1. Ru(0001), with a quarter layer of O in hcp hollows (2×2), C atom (in C2H6N; bonded to 3 H and N; C-N 1.46 Å) of the adsorbed product of the step Hf(NMe2)4 → Hf(NMe2)3* + NMe2*, coverage 0.99 per nm²: r2SCAN on r2SCAN+rVV10 geometries (remark: the product may have lower forms) Bader charge of C (ground state) 0.34 e, Bader charge of C (with the core hole, counting its charge) -0.77 e, adsorbate's gain of Bader electrons with the core hole (which overstates the charge transfer) 0.61
2. hydroxylated monoclinic ZrO2(-111) surface (4.5 bridging OH/nm²), C atom (in C2H5S; bonded to 2 H, C and S) of reacted EtSH (split into C2H5S (on Zr) and H (on O)), θ = 0.75 nm⁻²: r2SCAN on r2SCAN+rVV10 geometries (remark: other products may be lower) Bader charge of C (ground state) -0.03 e, Bader charge of C (with the core hole, counting its charge) -1.07 e, adsorbate's gain of Bader electrons with the core hole (which overstates the charge transfer) 0.21
3. low-cristobalite SiO2 (101) facet terminated by single silanols at 4.9/nm², C atom (in a molecule with no bond to the surface; bonded to 3 H and C; one of 4 alike) of intact adsorbed SiH3(NiPr2), θ = 0.61 nm⁻²: r2SCAN on r2SCAN+rVV10 geometries Bader charge of C (ground state) 0.05 e, Bader charge of C (with the core hole, counting its charge) -1.10 e, adsorbate's gain of Bader electrons with the core hole (which overstates the charge transfer) 0.04, range of the initial-state C 1s shifts over the like atoms (highest less lowest) 0.30 eV
4. bare Si(100), with buckled dimers (p(2×2)), C atom (bonded to 2 H, C and Al; C-C 1.52 Å, C-Al 2.03 Å) of intact adsorbed AlEt3, coverage 0.85 per nm²: r2SCAN on r2SCAN+rVV10 geometries (remark: at best metastable, as a reacted form is lower) Bader charge of C (ground state) -0.56 e, Bader charge of C (with the core hole, counting its charge) -1.27 e, adsorbate's gain of Bader electrons with the core hole (which overstates the charge transfer) 0.26
5. bare, unpassivated (0001) surface of the α polymorph of Al2O3, C atom (bonded to 2 C and F; one of 2 alike) of intact adsorbed hexafluorobutadiene, θ = 0.73 nm⁻²: r2SCAN on r2SCAN+rVV10 geometries Bader charge of C (ground state) 0.32 e, Bader charge of C (with the core hole, counting its charge) -0.55 e, adsorbate's gain of Bader electrons with the core hole (which overstates the charge transfer) 0.24, range of the initial-state C 1s shifts over the like atoms (highest less lowest) 0.12 eV
6. gaseous bis(pentamethylcyclopentadienyl)strontium (Sr(C5Me5)2), C atom (bonded to 3 C and Sr; one of 10 alike), in the isolated-molecule limit: r2SCAN on r2SCAN+rVV10 geometries Bader charge of C (ground state) -0.12 e, Bader charge of C (with the core hole, counting its charge) -1.26 e, range of the initial-state C 1s shifts over the like atoms (highest less lowest) 0.05 eV
7. clean a-InGaZnO4 slab, C atom (bonded to 2 H and 2 C; one of 2 alike) of intact adsorbed Ru(EtCp)2, θ = 0.86 nm⁻²: r2SCAN on r2SCAN+rVV10 geometries (remark: one small patch, and a learned potential made the glass; a bond of the surface opens) Bader charge of C (ground state) 0.06 e, Bader charge of C (with the core hole, counting its charge) -1.09 e, adsorbate's gain of Bader electrons with the core hole (which overstates the charge transfer) 0.12, range of the initial-state C 1s shifts over the like atoms (highest less lowest) 0.07 eV
8. clean Ir(111) surface, C atom (bonded to H and 2 C, and to Ir of the surface; C-C 1.50 to 1.52 Å, C-surface Ir 2.10 Å; one of 2 alike) of intact adsorbed RuCp2, θ = 0.98 nm⁻²: r2SCAN on r2SCAN+rVV10 geometries (remark: partly dissociated, with a bond stretched by over 18%; at best metastable, as a reacted form is lower) Bader charge of C (ground state) -0.05 e, Bader charge of C (with the core hole, counting its charge) -1.02 e, adsorbate's gain of Bader electrons with the core hole (which overstates the charge transfer) 0.94, range of the initial-state C 1s shifts over the like atoms (highest less lowest) 0.06 eV
9. bare RuAl(110) surface, C atom (bonded to 2 H and C, and to 2 Ru of the surface; one of 2 alike) of intact adsorbed (2,4-dimethylpentadienyl)(ethylcyclopentadienyl)ruthenium, θ = 1.00 nm⁻²: r2SCAN on r2SCAN+rVV10 geometries (remark: partly dissociated, with a bond stretched by over 18%) Bader charge of C (ground state) -0.28 e, Bader charge of C (with the core hole, counting its charge) -1.07 e, adsorbate's gain of Bader electrons with the core hole (which overstates the charge transfer) 0.86
10. clean Mo(110) surface, C atom (in C2H5; bonded to 2 H and C, and to 3 Mo of the surface) of the adsorbed product of the step ZnEt2 → ZnEt* + Et*, θ = 0.89 nm⁻²: r2SCAN on r2SCAN+rVV10 geometries (remark: the product may have lower forms) Bader charge of C (ground state) -0.49 e, Bader charge of C (with the core hole, counting its charge) -1.23 e, adsorbate's gain of Bader electrons with the core hole (which overstates the charge transfer) 0.66
11. F-terminated amorphous HfO2 (6.7 F nm⁻²), C atom (bonded to 3 H and Si; one of 3 alike) of intact adsorbed SiMe3(NMe2), θ = 0.84 nm⁻²: r2SCAN on r2SCAN+rVV10 geometries (remark: one small patch, and a learned potential made the glass; the surface is metastable, as it has a lower form) Bader charge of C (ground state) -0.73 e, Bader charge of C (with the core hole, counting its charge) -1.39 e, adsorbate's gain of Bader electrons with the core hole (which overstates the charge transfer) 0.08, range of the initial-state C 1s shifts over the like atoms (highest less lowest) 0.39 eV
12. bare TiN(100) surface, C atom (bonded to H and 2 C; one of 3 alike) of intact adsorbed Pt(MeCp)Me3, θ = 0.86 nm⁻²: r2SCAN on r2SCAN+rVV10 geometries (remark: partly dissociated, with a bond stretched by over 18%) Bader charge of C (ground state) -0.22 e, Bader charge of C (with the core hole, counting its charge) -1.31 e, adsorbate's gain of Bader electrons with the core hole (which overstates the charge transfer) 0.59, range of the initial-state C 1s shifts over the like atoms (highest less lowest) 0.09 eV
13. gaseous trimethoxy(phenyl)silane (SiPh(OMe)3), C atom (bonded to H and 2 C; C-C 1.39 to 1.40 Å; one of 2 alike), in the isolated-molecule limit: r2SCAN on r2SCAN+rVV10 geometries Bader charge of C (ground state) -0.10 e, Bader charge of C (with the core hole, counting its charge) -1.22 e, range of the initial-state C 1s shifts over the like atoms (highest less lowest) 0.08 eV
14. clean W(110) surface, C atom (in C6H13S; bonded to 3 H and C) of reacted HexSH (split into C6H13S (on W) and H (on W)), θ = 0.88 nm⁻²: r2SCAN on r2SCAN+rVV10 geometries (remark: other products may be lower) Bader charge of C (ground state) -0.04 e, Bader charge of C (with the core hole, counting its charge) -1.13 e, adsorbate's gain of Bader electrons with the core hole (which overstates the charge transfer) 0.34